Calculated properties

| Compound | Symmetry | Case | Theory | Remark | Result |
|---|---|---|---|---|---|
| MgLaPtGe2 (magnesium lanthanum platinum germanide) | I-4m2, #119 | Co_Pt, 1 out of 5 | DFT-PBEsol | - | substitutional energy 1.6 eV |
| LaAuIn intermetallic | Pnma, #62 | (110) facet, t_film = 8.1 Å | BEEF-vdW | - | density of electronic states g(E) within roughly 0.2 eV on either side of the Fermi level 0.681 states/eV per atom |
| Ti2TaNbC4 | Pmmm | neutral Nb vacancy, 32-atom cell, from the pure elements | DFT-HSE06 | doubtful: it includes the strain energy of another functional's geometry | formation energy E_f 7.1 eV |
| La4Zn3Si5 | P-6m2 | In substituting for Zn (site 2 of 2), 1 in 9 | DFT-HSE06 | - | density of electronic states g(E) within roughly 0.4 eV on either side of the Fermi level 0.345 states/eV per atom |
| AuSb2S2 | P2_1/m, #11 | sheet, thickness 1 layer | DFT-HSE06 | doubtful | work function φ 5.5 eV |
| CrPd3Au2 | P2/m | Ti substituting for Cr, 1 in 4 | DFT-HSE06 | doubtful: it includes the strain energy of another functional's geometry | substitutional energy -2.0 eV |
| Sn2GeSi3N8 | R3m, #160 | - | r2SCAN+rVV10 | - | theoretical maximum bandgap in the neighbourhood of the Fermi energy 2.003 eV; theoretical energy separation between the highest filled and lowest empty states 2.003 eV |
| CoPtCu12 intermetallic | R-3, #148 | - | DFT-HSE06 | not the ground state | density of electronic states g(E) within roughly 0.4 eV on either side of the Fermi level 0.253 states/eV per atom; spin polarization near E_F -3.35 %; max. atomic spin moment m_s 2.026 μ_B; E_mix (ref. PtCu6 and CoCu6, both R-3) 1.646 meV per atom |
| MgScAu2 intermetallic | - | (110) film, thickness ~9 Å, Cu replacing the outermost Au atoms | DFT-HSE06 | - | work function φ 3.4 eV |
| LaY3Hf3ZrO14 | R-3m, #166 | - | LAK | doubtful: it includes the strain energy of another functional's geometry | E_mix (ref. LaY3Hf4O14 and LaY3Zr4O14, both R-3m) 0.759 meV per atom |
| (110)-oriented InGeI3 surface | Cmcm, #63 | t_film = 4.1 Å | MACE-MPA-0 (machine-learned potential) | doubtful: the cell's symmetry or starting geometry may have kept it from a lower structure | specific surface energy 0.2 J/m2 |
| Sc2In2GaN5 (scandium indium gallium nitride) | C2/m, #12 | (100) facet, t_film = 9.2 Å | HSE12+SOC | - | theoretical band gap 0.0 eV |
| Pt5S5Se3Te2 | P3m1 | neutral Se-on-Te antisite (site 2 of 2), 45-atom cell, from the pure elements | PET-MAD-S 1.6 (machine-learned potential) | doubtful: it includes the strain energy of another functional's geometry | formation energy E_f -0.3 eV |
| MgGa2 intermetallic | I4/mmm, #139 | - | r2SCAN-L | - | density of electronic states g(E) within roughly 0.4 eV on either side of the Fermi level 0.389 states/eV per atom |
| CdZn7S6Se2 | Cm | Sb substituting for S (site 1 of 6), 1 in 12 | DFT-r2SCAN | - | cell parameter a 26.74 angstrom; b-axis length 3.918 angstrom; c lattice constant 6.778 angstrom; average distance from the dopant site to its 4 nearest neighbors 2.592 angstrom; volume change per atom 2.295 % |
| L10 CoPt | - | In_Pt, doped with 6.25% indium | DFT-r2SCAN | - | density of electronic states g(E) within roughly 0.4 eV on either side of the Fermi level 0.796 states/eV per atom; spin polarization near E_F -64.48 %; total spin moment m_s of the cell 38.26 μ_B; max. atomic spin moment m_s 2.175 μ_B |
| Fe3Pt6Mn2Ni intermetallic | C2/m, #12 | - | MACE-MPA-0 (machine-learned potential) | not the ground state | bulk modulus B_0 190 GPa |
| In3Ga3P2Sb3As | P1, #1 | - | DFT-r2SCAN | - | E_mix (ref. In3Ga3P2Sb4 and In3Ga3P2As4, both C222) 7.558 meV per atom |
| SrMgAl4 intermetallic | P-3m1, #164 | Ag_Mg, 1 out of 9 | TM | doubtful: it includes the strain energy of another functional's geometry | substitutional energy 0.5 eV |
| (100)-oriented perovskite NaFeF3 surface | - | t_film = 8.5 Å | DFT-r2SCAN | - | total magnetic moment per atom 0.8 Bohr magnetons per atom |
| SnZrNb2S8 (tin zirconium niobium sulfide) | P2/m, #10 | Sn_Nb^{0} (site 2 of 2), calculated in a cell of 24 atoms | r2SCAN+D3(BJ) | - | average outward displacement of the defect's nearest neighbors 0.073 angstrom; displacement d_max of the most displaced host atom 0.100 angstrom |
| AgAl7 | P4/mmm | neutral Al vacancy (site 4 of 4), 32-atom cell | r2SCAN+SOC | - | density of electronic states g(E) within roughly 0.4 eV on either side of the Fermi level 0.364 states/eV per atom |
| NbPtCu intermetallic | - | (11-20) film, thickness ~9 Å, Li replacing the outermost Cu atoms | DFT-PBEsol | - | mean nearest-neighbor separation 2.570 angstrom; vertical height h between the lowest and highest atoms 7.643 angstrom; minimum distance d_min from a substitution site to any atom in the rest of the slab 2.529 angstrom |
| ZrPdAg intermetallic | I4mm, #107 | - | DFT-PBEsol | - | bulk modulus B_0 150 GPa |